Simulation summary

LDA+U gives HfZr₂TiO₈ [Pmm2] (remark: doubtful: the cell and its end members may not have kept one structure) an energy relative to the composition-weighted average of HfZr₃O₈ and HfTi₃O₈ in their P4̄m2 forms of 17.64 meV/atom.
PBEsol0 predicts that HfZrTi₂O₈ [P4̄m2] (remark: doubtful: it includes the strain energy of another functional's geometry) has an energy relative to the composition-weighted average of HfZr₃O₈ and HfTi₃O₈ in their P4̄m2 forms of 33.42 meV/atom.